Simulation summary

| formula | space group | case | method | remark | formation energy [eV atom⁻¹] |
|---|---|---|---|---|---|
| ordered Sn0.5Si0.5C | R3m, rhombohedral | - | rev-vdW-DF2 | - | 0.79 |
| Pd6Si | P4/mmm, tetragonal | - | LDA | - | -0.35 |
| CeOI2 | R3m, rhombohedral | - | MS0 | doubtful: it includes the strain energy of another functional's geometry | -2.17 |
| Hf2MoGe2 | P4/mbm | - | r2SCAN+SOC | - | -0.67 |
| Ag4SiGeS6 | P1, triclinic | - | PET-OMat-S (machine-learned potential) | - | -0.30 |
| BaSnCuSe3 | P2_1/m, monoclinic | - | PET-OMat-S (machine-learned potential) | - | -0.86 |
| Y2Mn3CoPb4 | P-4m2, tetragonal | - | PET-OMat-S (machine-learned potential) | not the ground state | 0.13 |
| SrScIr2Ga2 | P-3m1, trigonal | - | SevenNet-l3i5 (machine-learned potential) | - | -0.67 |
| CaZnAsI | R-3m, rhombohedral | - | LDA | - | -1.18 |
| M-type GdTaO4 | C2/c, monoclinic | - | r2SCAN | - | -3.54 |
| Nb6AgPd3 | Amm2, orthorhombic | - | PBEsol | - | -0.17 |
| IrHgS4 | P2/m, monoclinic | - | r2SCAN | - | -0.26 |
| Hg2Be3SSe4 | R3m, rhombohedral | - | r2SCAN | - | -0.57 |
| Hf2ZrTiSe8 | C2/m, monoclinic | - | LDA | doubtful: it includes the strain energy of another functional's geometry | -1.25 |
| VRe | Imma | - | RPA@r2SCAN | - | -0.34 |
| Cu2AlGaTe4 | Pc, monoclinic | - | AM05 | doubtful: it includes the strain energy of another functional's geometry | -0.19 |
| CoPdGeSi3 | R3m, rhombohedral | - | LDA | doubtful: it includes the strain energy of another functional's geometry | -0.37 |
| BaNiTe2O8 | R-3, rhombohedral | - | MS0 | - | -1.43 |
| MnFeCo4Ga2 | R-3m, rhombohedral | R-3m-type order, 50% pairs of dissimilar atoms | BEEF-vdW | doubtful: it includes the strain energy of another functional's geometry | -0.19 |
| TaNb2Mo4 | R3m, rhombohedral | - | r2SCAN | - | 0.30 |
| Ca2ScMoO6 | C2/m, monoclinic | - | PBEsol | - | -2.94 |
| B2Al3InN6 | P1, triclinic | - | PBEsol | - | -0.97 |
| UAu2Sn | R-3m, rhombohedral | - | r2SCAN | doubtful: it includes the strain energy of another functional's geometry | -0.37 |
| V2W4C3N3 | P3m1, trigonal | - | MS-PBEl | - | -0.26 |